DFT results

formula & theory & remark & barrier height Φ$_{Bn}$ [eV] & barrier height Φ$_{Bp}$ [eV] \\
\hline
In (101) [I4/mmm]/CsBr (110) [Pm$\bar{3}$m] contact & r2SCAN+rVV10 with HSE06 band edges & this method failed a lab check: a barrier's change between two metals on one substrate & 2.55 & 3.02 \\